Calculations on MgCuP (#186) with HSE06 hybrid DFT (remark: doubtful: it includes the strain energy of another functional's geometry) yield an energy of formation of -0.47 eV per atom. Calculations on YScAlN₃ (#156) (+2% uniaxial deformation along [0001]) with PET-OMat-S (machine-learned potential) yield a mean lattice thermal conductivity at 300 K of 5.491 W/(m K), a lattice thermal conductivity across the c axis at 300 K of 5.450 W/(m K), a lattice thermal conductivity along the c axis at 300 K of 5.572 W/(m K) and a mean lattice thermal conductivity at 300 K with a single isotope of each element of 5.491 W/(m K). With TPSSh, we obtain for Br₂ICl (#12) (+3% equibiaxial strain in (001), other strain components zero) a computed band gap of 2.08 eV. With PET-MAD-S 1.6 (machine-learned potential), we obtain for Pb₂HfTiSe₆ (#2) an energy of formation of -1.02 eV per atom. With r2SCAN meta-GGA, we obtain for Ti₂Ir (#140) (lattice fixed to that of Zr₂Ir) (remark: without LO-TO splitting) a top optical phonon of 227 cm⁻¹. Calculations on Ti₂SnC (titanium tin carbide) (#160) (lattice fixed to that of Ti₂GaC) with r2SCAN meta-GGA (remark: without LO-TO splitting) yield a top optical phonon of 672 cm⁻¹. Calculations on Au₃Ag₃Al₂ (#189) with PET-OMAD-S (machine-learned potential) yield a lowest optical phonon at the zone centre (negative if imaginary) of 52.26 cm⁻¹. Calculations on α-germanium(II) selenide (-0.5% isotropic strain within the (001) plane) with r²SCAN+rVV10 yield a lowest optical phonon at the zone centre (negative if imaginary) of 35.16 cm⁻¹. With r2SCAN meta-GGA, we obtain for Sc₂S₂O₆ClF (#6) (remark: doubtful) a hole mass (harmonic mean over directions) of 3.259 m_e. With HSE06 hybrid DFT, we obtain for PbHg₄SeTe₄ (#160) (lattice fixed to that of CdHg₄SeTe₄) a computed smallest direct gap of 0.475 eV. Calculations on Ti₂CSb (#194) with LAK (remark: doubtful: it includes the strain energy of another functional's geometry) yield an energy of formation of -0.65 eV per atom. With HISS+SOC, we obtain for Ba₂As (#225) a density of states within about 0.2 eV of the Fermi level of 0.483 states/eV per atom and a mean Fermi velocity of 5.026 10⁵ m/s.